CuMgAs2O7 (No. 14) by r2SCAN → electron mass (along b) 7.4 m_e, electron mass (at 9° from [10−1]) 37 m_e
Al2CS (No. 122) by r2SCAN → electron mass (in the ab plane) 0.28 m_e, electron mass (along c) 0.54 m_e
Pr2NiZrO6 (No. 14) by r²SCAN+U → electron mass (at 25° from [101]) 4.0 m_e, electron mass (along b) 5.4 m_e, electron mass (at 10° from [10−1]) 13 m_e
β-zinc molybdate by r2SCAN → electron mass (along b) 0.93 m_e, electron mass (at 32° from the normal to the bc plane) 1.4 m_e, electron mass (at 32° from c) 2.3 m_e
KScF4 (C2/m) by r2SCAN → electron mass (along b) 1.4 m_e
AgMg2WO6 (No. 14) by r2SCAN → electron mass (at 4° from a) 1.4 m_e, electron mass (along b) 2.3 m_e, electron mass (at 4° from the normal to the ab plane) 17 m_e
K3Mg2US6 (No. 12) by r2SCAN → electron mass (at 2° from a) 6.4 m_e, electron mass (along b) 6.4 m_e, electron mass (at 2° from the normal to the ab plane) 12 m_e
Y2CrS4 (Pca21) by r2SCAN → electron mass (along b) 0.37 m_e, electron mass (along a) 1.1 m_e, electron mass (along c) 1.2 m_e
SrGaO(BO3) (Pbam) by r2SCAN → electron mass (along c) 0.45 m_e, electron mass (along a) 0.54 m_e, electron mass (along b) 0.55 m_e
Rb3H2I3 (No. 2) by r²SCAN+rVV10 → electron mass (at 24° from [1−10]) 0.37 m_e, electron mass (at 20° from [110]) 0.50 m_e, electron mass (at 11° from [011]) 0.79 m_e
BaAlRuO6 (P312) by r2SCAN → electron mass (in the ab plane) 8.4 m_e, electron mass (along c) 3.7 m_e
Ag2MnP2S6 (No. 15) by r²SCAN+rVV10 → electron mass (along b) 0.34 m_e, electron mass (along a) 0.43 m_e, electron mass (normal to the ab plane) 9.2 m_e
CaHfIrO6 (P-31c) by r2SCAN → electron mass (in the ab plane) 3.2 m_e, electron mass (along c) 7.0 m_e
Sr2AgCl6 (No. 14) by r²SCAN+rVV10 → electron mass (at 13° from c) 3.5 m_e, electron mass (at 13° from the normal to the bc plane) 11 m_e, electron mass (along b) 17 m_e
PuSI (Pmmn) by r²SCAN+rVV10 → electron mass (along b) 2.6 m_e, electron mass (along a) 8.8 m_e, electron mass (along c) 50 m_e
RbLaUS4 (No. 74) by r²SCAN+rVV10 → electron mass (along a) 4.2 m_e, electron mass (along c) 4.7 m_e, electron mass (along b) 8.7 m_e